First-principles data

At the r²SCAN level, monoclinic Pd₃Zn₂In₂ in C2/m shows a resistivity times mean free path along worst axis of 13.5 ×10⁻¹⁶ Ω m². According to HSE, trigonal CaVTeO₆ in P3̄1c has a sizes of the largest moments within atomic spheres (V) of 0.79 μB. At the r²SCAN level, tetragonal GdScV₂O₈ in I4̄m2 shows a hole mass (in the ab plane) of 4.0 m_e and a hole mass (along c) of 7.4 m_e. According to r2SCAN+rVV10, trigonal Ba₂Se in P3̄m1 has a wavelength (dip in reflectance) of 660 nm and a reflectance (dip in reflectance) of 10 %. According to r2SCAN+rVV10, trigonal Sn₂Bi₂Po₅ in P3̄m1 has a states at the Fermi level of 0.002 per eV per atom. According to r²SCAN, hexagonal Y₃NiGa₃Ge₂ in P6̄2m has a unscreened plasma energy of free electrons of 3.46 eV, a least unscreened plasma energy over polarisations of 3.41 eV, a lowest plasmon of 14.95 eV, a sunlight absorbed by an opaque piece of 47 %, a daylight through a 10 nm film of 20 % and a width of hyperbolic range of 0.00 eV. At the r²SCAN level, YbPtZn in Pnma shows a shear modulus of 32.2 GPa, a Young's modulus of 87.3 GPa, a Poisson ratio of 0.36, a density of 12.6 g/cm³, a hydrostatic bulk modulus of 100 GPa and a universal anisotropy index of 0.83. According to r²SCAN, Ba6RhPt2 in Pnnm has an elastic constant (C11) of 28.9 GPa, an elastic constant (C12) of 11.9 GPa, an elastic constant (C13) of 13.4 GPa, an elastic constant (C22) of 39.7 GPa, an elastic constant (C23) of 15.7 GPa and an elastic constant (C33) of 36.8 GPa. According to r2SCAN+rVV10, monoclinic K₂NaBiBr₆ in P2₁/c has a nearest neighbours (Bi–Br) of 2.86 Å, a nearest neighbours (Na–Br) of 2.89 Å and a nearest neighbours (K–Br) of 3.25 Å. According to r2SCAN shifted to the HSE06 gap, monoclinic Na₂Gd₂MgSi₄O₁₂F₂ in P2₁/c has an onset of direct absorption at 1 per μm of 7.00 eV, a calculated onset above band gap of 0.09 eV, an onset of direct absorption at 10 per μm of 8.54 eV, a direct absorption at 589 nm of 0.00 per μm and an efficiency of an ideal solar cell 0.5 μm thick by direct absorption of 0.0 %. At the r2SCAN+U level, monoclinic CrSn(PO₄)₂ in P2₁/m shows a field gradient Vzz (Cr) of 5.42 ×10²¹ V/m², a field gradient's asymmetry (Cr) of 0.08, a quadrupole coupling size (Cr) of 19.7 MHz, a highest NQR line (Cr) of 9.84 MHz, a field gradient Vzz (Sn) of 9.91 ×10²¹ V/m² and a field gradient's asymmetry (Sn) of 0.67. At the r2SCAN+U level, triclinic Y₄MgCr₃O₁₂ in P1̄ shows a magnetisation of 0.11 T. According to r²SCAN, tetragonal Rh₃CuIn₄ in I4/mmm has a field gradient Vzz (Cu) of 2.52 ×10²¹ V/m², a field gradient's asymmetry (Cu) of 0.00, a quadrupole coupling size (Cu) of 13.4 MHz, a highest NQR line (Cu) of 6.71 MHz, a field gradient Vzz (In) of 6.14 ×10²¹ V/m² and a field gradient's asymmetry (In) of 0.29. At the r2SCAN with spin–orbit coupling level, monoclinic C₁₂H₁₉NO₂ in Cc shows a valence spin splitting of 0.00 meV and a conduction spin splitting of 0.00 meV. According to r²SCAN, tetragonal Y₂Ir₃PtGe₄ in P4̄m2 has a calculated band gap of 0.00 eV. At the r²SCAN level, tetragonal Sc₃Mg₂Ru in P4/mmm (remark: metallic, and in good metals electrons carry most of the heat) shows a bulk over shear modulus of 1.64, a longitudinal sound speed of 5.66 km/s, a transverse sound speed of 3.28 km/s, a mean sound speed of 3.64 km/s, a Debye temperature of 391 K and a minimum lattice thermal conductivity of 0.89 W/(m K). According to r²SCAN, tetragonal Hf₃Co₂Au in P4/mmm has an electrons per atom (filled shells, Hf 5d) of 3.2, a band centre from the Fermi level (filled shells, Hf 5d) of -2.61 eV, an electrons per atom (filled shells, Co 3d) of 7.7, a band centre from the Fermi level (filled shells, Co 3d) of -2.66 eV, an electrons per atom (filled shells, Au 5d) of 9.5 and a band centre from the Fermi level (filled shells, Au 5d) of -5.54 eV. According to r²SCAN, La6PdAu2N in P21/c has an electrons per atom (filled shells, Au 5d) of 9.5, a band centre from the Fermi level (filled shells, Au 5d) of -4.98 eV, an electrons per atom (filled shells, N 2p) of 3.9 and a band centre from the Fermi level (filled shells, N 2p) of -3.17 eV. At the r²SCAN level, orthorhombic RaFe₂OS₂ in Pmmn shows a formation energy of -1.44 eV per atom. At the r²SCAN level, LiY4S5 in I4/m shows a wavelength (dip in reflectance) of 450 nm and a reflectance (dip in reflectance) of 4 %. At the r²SCAN level, rhombohedral PbSnF₆ in R3̄ shows a calculated least direct gap of 5.27 eV and a calculated band gap with spin-orbit coupling of 4.82 eV. At the r²SCAN level, tetragonal Ba₃Sn₄Bi in I4/mcm shows an elastic constant (C11) of 67.1 GPa, an elastic constant (C12) of 16.6 GPa, an elastic constant (C13) of 10.2 GPa, an elastic constant (C33) of 60.7 GPa, an elastic constant (C44) of 8.2 GPa and an elastic constant (C66) of 25.3 GPa. According to r²SCAN, monoclinic Ca₂MgIr₂Sn₃ in Cm has an electrons per atom (filled shells, Ir 5d) of 8.4, a band centre from the Fermi level (filled shells, Ir 5d) of -2.44 eV, an electrons per atom (filled shells, Sn 5s) of 1.5, a band centre from the Fermi level (filled shells, Sn 5s) of -7.70 eV, an electrons per atom (filled shells, Sn 5p) of 3.1 and a band centre from the Fermi level (filled shells, Sn 5p) of -3.10 eV. At the r2SCAN+rVV10 level, monoclinic La₆SiSe₂S₃ in C2/m shows a shear modulus of 41.8 GPa, a Young's modulus of 106 GPa, a Poisson ratio of 0.27, a density of 5.70 g/cm³, a hydrostatic bulk modulus of 77.0 GPa and a universal anisotropy index of 1.8.